DFT results

1. BaGe$_{7}$P$_{12}$ [No. 148]: r2SCAN+rVV10 total magnetic moment per atom 0.00 μB/atom
2. Y2BrCl5 [Pm]: r2SCAN+rVV10 formation energy per atom -2.59 eV atom⁻¹
3. Ba$_{2}$MnTaO$_{6}$ [No. 139]: r2SCAN+U bulk modulus K 147 GPa
4. LaY3S6 [P21/m]: r2SCAN V/N 24.1 Å³/atom
5. LiAgPb$_{2}$F$_{6}$ [No. 14]: r2SCAN formation energy per atom -2.36 eV atom⁻¹
6. Rb$_{2}$ReBr$_{6}$ [No. 225]: r2SCAN+rVV10 maximum local magnetic moment 1.97 μ_B, saturation magnetisation μ_0M_s 0.00 T, energy of the lowest non-ferromagnetic order relative to the ferromagnetic state -17.4 meV per magnetic atom
7. calcium monoaluminate [No. 10]: r2SCAN computed smallest direct band-gap energy E$_{g}$,dir 4.66 eV
8. potassium hexachlorotantalate(V) [No. 15]: r2SCAN+rVV10 formation energy per atom -1.86 eV atom⁻¹